First-principles data

Crystal & System & Functional & Nearest surface Ru distance from adsorbate N [Å] & Longest nitrogen-hydrogen bond length in the adsorbate [Å] & Nitrogen–nitrogen bond length in the adsorbate [Å] \\
\hline
NH2NH adsorbed on Ru(10-15) precovered with 1.8 acac per nm² & 1.69 nm² cell, acac: acetylacetonate & rev-vdW-DF2 & 2.08 & 1.03 & 1.42 \\